Computed values

1. Ba2CuWO6 in P4/mmm, P4/mmm order with 33% unlike pairs: PET-OMat-S (machine-learned potential) energy difference ΔE with respect to the Fm3̄m ordered configuration 31.10 meV/atom
2. cesium sodium lanthanum chloride in P4/mmm, no. 123, ordered, space group P4/mmm, 33% unlike pairs: PET-OMAD-S+D3(BJ) (machine-learned potential) energy difference ΔE with respect to the Fm3̄m ordered configuration 56.66 meV/atom
3. Cs₂LiInBr₆ in P4/mmm, no. 123, ordered, space group P4/mmm, 33% unlike pairs: DFT (PBEsol) energy difference ΔE with respect to the Fm3̄m ordered configuration 54.25 meV/atom
4. MnPd₂Sb in P4/mmm, no. 123, ordered, space group P4/mmm, 33% unlike pairs: PET-OMat-S (machine-learned potential) energy difference ΔE with respect to the Fm3̄m ordered configuration 64.22 meV/atom
5. Sr₂TiSnO₆ in P4/mmm, no. 123, ordered, space group P4/mmm, 33% unlike pairs: DFT (r2SCAN) (remark: doubtful: it includes the strain energy of another functional's geometry) energy difference ΔE with respect to the Fm3̄m ordered configuration 8.360 meV/atom
6. BiInH₆ in P4/mmm, no. 123, ordered, space group P4/mmm, 33% unlike pairs: MACE-MPA-0 (machine-learned potential) energy difference ΔE with respect to the Fm3̄m ordered configuration 21.25 meV/atom
7. LiAg2Al in P4/mmm, P4/mmm order with 33% unlike pairs: PET-MAD-S 1.6 (machine-learned potential) energy difference ΔE with respect to the Fm3̄m ordered configuration 65.93 meV/atom
8. Sr₂HfTiO₆ in P4/mmm, no. 123, ordered, space group P4/mmm, 67% unlike pairs: PBEsol+U (remark: doubtful: it includes the strain energy of another functional's geometry) energy difference ΔE with respect to the Fm3̄m ordered configuration 9.107 meV/atom